DFT results

r2SCAN predicts that AlNi2Gd2 [No. 71] has an elongation of the equilibrium morphology of 1.06, a flatness of the Wulff polyhedron of 1.113, a Wulff area fraction of the main facet family of 41 %, a Wulff-averaged surface energy of 1.28 J/m^2, a 5 nm particle formation energy of -0.275 eV atom⁻¹ and a Wadell sphericity of the Wulff polyhedron of 0.95. r2SCAN gives Y2S3 [No. 70] an elongation of the equilibrium morphology of 1.04, a flatness of the Wulff polyhedron of 1.05, a Wulff area fraction of the main facet family of 48 %, a Wulff-averaged surface energy of 0.581 J/m^2, a 5 nm particle formation energy of -2.262 eV atom⁻¹ and a Wadell sphericity of the Wulff polyhedron of 0.86. r2SCAN+rVV10 predicts that Sr-åkermanite (MgSr2Si2O7) has an elongation of the equilibrium morphology of 1, a flatness of the Wulff polyhedron of 1.27, a Wulff area fraction of the main facet family of 40 %, a Wulff-averaged surface energy of 1.333 J/m^2, a 5 nm particle formation energy of -3.146 eV atom⁻¹ and a Wadell sphericity of the Wulff polyhedron of 0.95. r2SCAN+rVV10 gives Ac5SrTe8 [No. 82] an elongation of the equilibrium morphology of 1, a flatness of the Wulff polyhedron of 1.02, a Wulff-averaged surface energy of 0.67 J/m^2, a 5 nm particle formation energy of -1.744 eV atom⁻¹, a Wadell sphericity of the Wulff polyhedron of 0.97 and an area fraction of {001} facets in the Wulff shape of 3.1 %. r2SCAN predicts that HfSc5N4 [No. 12] has an elongation of the equilibrium morphology of 1.02, a flatness of the Wulff polyhedron of 1.11, a Wulff area fraction of the main facet family of 60 %, a Wulff-averaged surface energy of 1.326 J/m^2, a 5 nm particle formation energy of -1.538 eV atom⁻¹ and a Wadell sphericity of the Wulff polyhedron of 0.82. r2SCAN predicts that Zr3CN2 [No. 164] has an elongation of the equilibrium morphology of 1, a flatness of the Wulff polyhedron of 1.01, a Wulff area fraction of the main facet family of 98 %, a Wulff-averaged surface energy of 1.647 J/m^2, a 5 nm particle formation energy of -1.473 eV atom⁻¹ and a Wadell sphericity of the Wulff polyhedron of 0.81. r2SCAN+rVV10 gives Nb3SiTe6 [Pnma] an elongation of the equilibrium morphology of 1.02, a flatness of the Wulff polyhedron of 4.3, a Wulff area fraction of the main facet family of 61 %, a Wulff-averaged surface energy of 0.42 J/m^2, a 5 nm particle formation energy of -0.442 eV atom⁻¹ and a Wadell sphericity of the Wulff polyhedron of 0.67. r2SCAN predicts that Ti2P5O16 [No. 13] has an elongation of the equilibrium morphology of 1.08, a flatness of the Wulff polyhedron of 1.13, a Wulff area fraction of the main facet family of 28 %, a Wulff-averaged surface energy of 0.805 J/m^2, a 5 nm particle formation energy of -2.490 eV atom⁻¹ and a Wadell sphericity of the Wulff polyhedron of 0.90. r2SCAN gives ZrSc3Si8 [No. 25] (remark: with most of the surface rearranged) an elongation of the equilibrium morphology of 1.06, a flatness of the Wulff polyhedron of 1.036, a Wulff area fraction of the main facet family of 19 %, a Wulff-averaged surface energy of 1.41 J/m^2, a 5 nm particle formation energy of -0.364 eV atom⁻¹ and a Wadell sphericity of the Wulff polyhedron of 0.95. r2SCAN+rVV10 gives Mo4GaTe4Se4 [No. 216] an elongation of the equilibrium morphology of 1, a flatness of the Wulff polyhedron of 1, a Wulff area fraction of the main facet family of 99 %, a Wulff-averaged surface energy of 0.50 J/m^2, a 5 nm particle formation energy of -0.438 eV atom⁻¹ and a Wadell sphericity of the Wulff polyhedron of 0.809. r2SCAN predicts that V3La5O7S6 [No. 59] has an elongation of the equilibrium morphology of 1.288, a flatness of the Wulff polyhedron of 1.02, a Wulff area fraction of the main facet family of 25 %, a Wulff-averaged surface energy of 0.81 J/m^2, a 5 nm particle formation energy of -2.691 eV atom⁻¹ and a Wadell sphericity of the Wulff polyhedron of 0.94. r2SCAN gives Hf6Zn6N [Fd-3m] an elongation of the equilibrium morphology of 1, a flatness of the Wulff polyhedron of 1, a Wulff-averaged surface energy of 1.918 J/m^2, a 5 nm particle formation energy of -0.314 eV atom⁻¹ and a Wadell sphericity of the Wulff polyhedron of 0.97. r2SCAN gives Sc3CsTe4 [No. 194] an elongation of the equilibrium morphology of 1, a flatness of the Wulff polyhedron of 1.223, a Wulff area fraction of the main facet family of 34 %, a Wulff-averaged surface energy of 0.43 J/m^2, a 5 nm particle formation energy of -1.261 eV atom⁻¹ and a Wadell sphericity of the Wulff polyhedron of 0.91. r2SCAN predicts that Pd5Ni7 [No. 12] has an elongation of the equilibrium morphology of 1, a flatness of the Wulff polyhedron of 1.03, a Wulff area fraction of the main facet family of 20 %, a Wulff-averaged surface energy of 1.713 J/m^2, a 5 nm particle formation energy of 0.229 eV atom⁻¹ and a Wadell sphericity of the Wulff polyhedron of 0.94. r2SCAN gives Fe3Th2B6 [No. 65] an elongation of the equilibrium morphology of 1.05, a flatness of the Wulff polyhedron of 1.07, a Wulff area fraction of the main facet family of 30 %, a Wulff-averaged surface energy of 1.997 J/m^2, a 5 nm particle formation energy of -0.225 eV atom⁻¹ and a Wadell sphericity of the Wulff polyhedron of 0.94. r2SCAN+rVV10 gives Zr3SiO8 [I-42m] an elongation of the equilibrium morphology of 1, a flatness of the Wulff polyhedron of 1.082, a Wulff area fraction of the main facet family of 30 %, a Wulff-averaged surface energy of 1.77 J/m^2, a 5 nm particle formation energy of -3.455 eV atom⁻¹ and a Wadell sphericity of the Wulff polyhedron of 0.96. r2SCAN gives epsilon-SnCu3 [No. 63] an elongation of the equilibrium morphology of 1.1, a flatness of the Wulff polyhedron of 1.06, a Wulff area fraction of the main facet family of 33 %, a Wulff-averaged surface energy of 1.017 J/m^2, a 5 nm particle formation energy of 0.146 eV atom⁻¹ and a Wadell sphericity of the Wulff polyhedron of 0.93. r2SCAN+rVV10 gives Bi2SnCd [No. 122] (remark: with most of the surface rearranged) an elongation of the equilibrium morphology of 1.04, a flatness of the Wulff polyhedron of 1, a Wulff area fraction of the main facet family of 49 %, a Wulff-averaged surface energy of 0.448 J/m^2, a 5 nm particle formation energy of 0.212 eV atom⁻¹ and a Wadell sphericity of the Wulff polyhedron of 0.97. r2SCAN+rVV10 predicts that In2KSb2 [No. 12] has an elongation of the equilibrium morphology of 1.09, a flatness of the Wulff polyhedron of 1.036, a Wulff area fraction of the main facet family of 20 %, a Wulff-averaged surface energy of 0.41 J/m^2, a 5 nm particle formation energy of -0.234 eV atom⁻¹ and a Wadell sphericity of the Wulff polyhedron of 0.95. r2SCAN gives Bi2InPu [No. 123] an elongation of the equilibrium morphology of 1.04, a flatness of the Wulff polyhedron of 1, a Wulff-averaged surface energy of 0.48 J/m^2, a 5 nm particle formation energy of -0.318 eV atom⁻¹ and a Wadell sphericity of the Wulff polyhedron of 0.92. r2SCAN predicts that K3NpO4(O2) [P21/c] has an elongation of the equilibrium morphology of 1.13, a flatness of the Wulff polyhedron of 1.12, a Wulff area fraction of the main facet family of 52 %, a Wulff-averaged surface energy of 0.381 J/m^2, a 5 nm particle formation energy of -2.092 eV atom⁻¹ and a Wadell sphericity of the Wulff polyhedron of 0.85. r2SCAN+rVV10 gives NaAuGa3 [I4mm] an elongation of the equilibrium morphology of 1.16, a flatness of the Wulff polyhedron of 1, a Wulff area fraction of the main facet family of 42 %, a Wulff-averaged surface energy of 0.82 J/m^2, a 5 nm particle formation energy of -0.104 eV atom⁻¹ and a Wadell sphericity of the Wulff polyhedron of 0.96. r2SCAN+rVV10 gives Sc3MgAl [Cmcm] an elongation of the equilibrium morphology of 1.02, a flatness of the Wulff polyhedron of 1.01, a Wulff-averaged surface energy of 1.437 J/m^2, a 5 nm particle formation energy of 0.015 eV atom⁻¹ and a Wadell sphericity of the Wulff polyhedron of 0.95. r2SCAN gives IrNi8 [No. 139] an elongation of the equilibrium morphology of 1.01, a flatness of the Wulff polyhedron of 1, a Wulff area fraction of the main facet family of 60 %, a Wulff-averaged surface energy of 2.252 J/m^2, a 5 nm particle formation energy of 0.205 eV atom⁻¹ and a Wadell sphericity of the Wulff polyhedron of 0.94.